SrNi2Ge (P63/mmc) was studied in r2SCAN, where its calculated E_gap equals 0.00 eV.